{"compound": "α-Si₃N₄", "space_group": "P31c", "system": "Se replacing N, on the 6c site with 3 Si neighbours at a mean 1.73 Å", "method": "DD-RSH-CAM", "nearest-neighbour Se–Si distance, charge state +1 [Å]": 2.18, "selenium displacement from the lattice site in the +1 charge state [Å]": 0.61, "nearest-neighbour Se–Si distance, charge state -1 [Å]": 2.18, "selenium displacement from the lattice site in the -1 charge state [Å]": 0.49, "nearest-neighbour Se–Si distance, charge state -3 [Å]": 2.40, "selenium displacement from the lattice site in the -3 charge state [Å]": 2.10}